Formula & Symmetry & Case & Functional & Remark & Result \\
\hline
HfO2 & Pca21 & H on O's site, on the 4a site with 4 Hf + 3 O neighbours at a mean 2.33 Å & r2SCAN & - & Q$_{Bader}$(H), q = +1 -0.64 e; Q$_{Bader}$(H), q = -1 -0.76 e \\
the reaction SiHF2* → SiHF* + F* on Ir(111) & - & - & harmonic transition-state theory on r²SCAN+rVV10//rev-vdW-DF2 & the same calculation in rev-vdW-DF2 missed its lab check on barriers & log10(k$_1$/s⁻¹), forward step, T = 200 °C -0.9; log10(k$_1$/s⁻¹), forward step, T = 300 °C 1.4; log10(k$_1$/s⁻¹), forward step, T = 400 °C 3.0; log10 of the site-normalized backward rate constant in s⁻¹ at unit coverages, 300 °C 10.2 \\
vacuum-separated Hf$_{0.5}$Zr$_{0.5}$O$_2$ (011) slab containing 8 cation planes and constructed from the non-centrosymmetric orthorhombic structure (space group Pca2_1) & - & polar axis c, Hf and Zr in alternate planes, with 1 × (O replaced by N on the positive face and H⁺ added on the negative face) per 37 Å² cell & HSE06 on r²SCAN+rVV10 geometries & not checked against measurements & surface energy σ (mean of both faces, relative to the crystal and free NH3 and H2O at 0 K) 1.73 J/m²; energy with respect to the bulk monoclinic (P21/c) phase and isolated NH$_3$ and H$_2$O molecules at 0 K 573.7 meV per cation; ΔE$_{bulk}$ of the parent phase relative to the m-phase (P21/c) 66.5 meV per cation \\
amorphous Al$_2$O$_3$ with a surface OH density of 7.2 nm⁻² & - & Hf atom (bonded to 4 O, and to 3 O of the surface) of intact adsorbed Hf(OMe)4, coverage 0.90 per nm² & r²SCAN ΔSCF on r²SCAN+rVV10 geometries & not checked against measurements; one small patch, and a learned potential made the glass; the surface is metastable, as it has a lower form; partly dissociated, with a bond stretched by over 18%; a bond of the surface opens; less sure for a transition metal in a compound & core-level Hf 4f7/2 binding-energy shift (relative to Hf bonded to 4 O in gaseous Hf(OMe)4) 0.17 eV; initial-state part of the Hf 4f7/2 shift (relative to Hf bonded to 4 O in gaseous Hf(OMe)4) 1.22 eV; final-state (screening) part of the Hf 4f7/2 shift (relative to Hf bonded to 4 O in gaseous Hf(OMe)4) -1.05 eV \\
gaseous SbCl5 & - & name: antimony pentachloride & r²SCAN-D4//ωB97X-D3(BJ) & not checked against measurements & IE_v 10.59 eV; ionization energy (adiabatic) 10.50 eV; electron affinity (vertical) 2.61 eV; adiabatic electron affinity (EA_a) 3.76 eV; VDE of the anion 4.36 eV \\
Nb$_3$B$_4$ (niobium boride) & Immm & r2SCAN structure, axes a < b < c & r2SCAN & - & average carrier speed at the Fermi level 7.28 ×10⁵ m/s \\
bare amorphous InGaZnO4 & - & surface Zn atom (bonded to 3 O, and to F of the adsorbate; 1.6 Å below the adsorbate-free surface's top heavy atom; one of 2 alike) beside reacted ClF3 (split into ClF2 (on In and O) and F (on Zn)), coverage 0.86 per nm² & PBEsol ΔSCF on r²SCAN+rVV10 geometries & its lab check passed, but had no case like this; one small patch, and a learned potential made the glass; other products may be lower & Zn 2p3/2 binding energy shift relative to the substrate peak 0.23 eV \\
MgAl$_2$ intermetallic & I4$_1$/amd & - & RPBE & - & a 4.2156 Å; lattice constant c 25.3531 Å \\
Sm-substituted polar orthorhombic HfO$_2$ with Sm on 6.25% of cation sites and 1.56% of the O sites vacant to compensate it & - & stress-free, one quasi-random Hf30Sm2O63 cell & r²SCAN+rVV10 & not checked against measurements & Hill-averaged bulk modulus 215 GPa; G$_H$ 109 GPa \\
polar orthorhombic HfO$_2$ containing Ce on 6.25% of the cation sites in a planar arrangement, adjacent cation planes normal to the b axis being filled in turn & - & stress-free, Hf30Ce2O64 cell, single domain, axis 1 the long one and 3 along the polarization as counted from fluorite & r2SCAN & not checked against measurements & C$_{11}$ 372 GPa; C$_{22}$ 405 GPa; C$_{33}$ 396 GPa; C$_{23}$ 133 GPa; C$_{13}$ 110 GPa; C$_{12}$ 146 GPa \\
three-coordinated Si defect (2 × Si, 1 × O neighbors) near the interface of Si(001) with SiO$_2$ & - & 1.3 Å into the Si from interface 1 & r2SCAN & one site in one model; one charge is only metastable; the same calculation in HSE06 failed its lab check & E$_t$ − E$_v$ (0/-1), Si 0.97 eV \\
gaseous CH2NH2⁺ & - & singlet, cation of: aminomethyl radical & ωB97X-D3(BJ) & - & R_C–H 1.087 Å; r(C-N) 1.272 Å; R_N–H 1.018 Å \\